{"formula": "the Σ9 (114) twin boundary in B20 CoSi", "xc": "r2SCAN", "remark": "not checked against measurements", "work of cohesion of the perfect crystal across the grain-boundary planes [J m⁻²]": 4.55}